Task: estimate the AM05 result for Al<sub>4</sub>Pt<sub>2</sub>Rh [R-3m].
Answer: calculated band gap 0.00 eV

Task: estimate the PET-OMat-S (machine-learned potential) result for TaSrN<sub>2</sub> [R-3m].
Answer: atomic volume 13.4 Å^3/atom

Task: estimate the DFT (PBEsol) result for Cu<sub>3</sub>Ba<sub>2</sub>S<sub>5</sub> [Cmmm].
Answer: Θ<sub>D</sub> (elastic) 226.5 K

Task: estimate the LDA+SOC result for Al<sub>3</sub>P<sub>2</sub>As [P3m1] (+1.5% (0001) biaxial strain).
Answer: calculated direct gap E<sub>g</sub>,dir 2.055 eV

Q: What does SCAN give for InPdTiLi [F-43m]?
A: The atomic volume is 15.6 Å^3/atom.

Task: estimate the HSE06 hybrid DFT result for Zr<sub>2</sub>MgO<sub>5</sub> [Cmcm].
Answer: calculated band gap 6.06 eV

Task: estimate the r2SCAN meta-GGA result for InPS<sub>4</sub> [I-4] (uniaxially strained by +1.5% along [001], zero transverse strain).
Answer: average nearest-neighbor distance 2.121 Å, shortest center-to-vertex distance in the In coordination polyhedron 2.502 Å and longest In–X distance (X = first-shell neighbor) 2.502 Å

Task: estimate the AM05 result for InNi<sub>5</sub>P [P4/mmm].
Answer: atomic volume 12.0 Å^3/atom

Task: estimate the WC result for Cu2HgPbS4 [I-42m] (+2% biaxial strain in the (001) plane).
Answer: lowest optical phonon frequency at Γ (imaginary shown as negative) 44.83 cm-1

Task: estimate the LC-ωPBE result for Sc<sub>3</sub>Y<sub>2</sub>N<sub>5</sub> [C2/m].
Answer: lowest optical phonon frequency at Γ (imaginary shown as negative) 160.6 cm-1

Task: estimate the WC result for RbNaPH [P3m1].
Answer: atomic volume 24.1 Å^3/atom

Q: What does HSEsol give for ordered In<sub>0.2</sub>Ga<sub>0.8</sub>Sb [I-4m2]?
A: The calculated direct gap E<sub>g</sub>,dir is 0.477 eV.

Q: What does HSE06 hybrid DFT give for In<sub>2</sub>GaNaF<sub>6</sub> [R-3m]?
A: The electron effective mass is 0.47 m_e.

Task: estimate the r2SCAN meta-GGA result for MoZrN [P4/nmm].
Answer: atomic volume 13.5 Å^3/atom

Q: What does r2SCAN meta-GGA give for Sn<sub>2</sub>In [Fmmm]?
A: The formation enthalpy is 0.16 eV/atom.

Q: What does r2SCAN meta-GGA give for ordered PbS<sub>0.75</sub>Te<sub>0.25</sub> [R3m]?
A: The formation enthalpy is -0.47 eV/atom.

Task: estimate the r2SCAN meta-GGA result for ordered ZnSe<sub>0.125</sub>Te<sub>0.875</sub> [P3m1].
Answer: atomic volume 27.9 Å^3/atom

Q: What does DFT-LDA give for ZnMgSi<sub>2</sub>As<sub>4</sub> [I-4]?
A: The atomic volume is 22.2 Å^3/atom.

Task: estimate the DFT-LDA result for GaCu<sub>8</sub> [I4/mmm].
Answer: average DOS within approximately ±0.2 eV of the Fermi level 0.301 states/eV per atom

Task: estimate the r2SCAN meta-GGA result for WCd<sub>2</sub>MgO<sub>6</sub> [R3] (under 2.5 GPa pressure).
Answer: atomic volume 11.4 Å^3/atom

Q: What does DFT (PBEsol) give for ordered Al<sub>0.25</sub>In<sub>0.75</sub>S [Pm-3m]?
A: The formation enthalpy is -0.45 eV/atom.

Q: What does Stillinger-Weber (force field) give for Zn5S3SeTe [R3m] (+3% biaxial strain in the (10-10) plane)?
A: The lowest optical phonon frequency at Γ (imaginary shown as negative) is 40.83 cm-1.

Task: estimate the PET-OMat-S (machine-learned potential) result for ZnMoNbTi [P4mm].
Answer: formation enthalpy -0.14 eV/atom

Task: estimate the DFT (PBEsol) result for CuMoCa<sub>2</sub>N<sub>2</sub> [Pmmm] (remark: doubtful: it relaxed to a cell whose proportions differ from the given one's by over 8%).
Answer: lowest optical phonon frequency at Γ (imaginary shown as negative) 48.97 cm-1